First-principles data

## Ni2GeSi (Pmc21)
GGA-PBE results
cell volume per atom: 13.0 Å³ per atom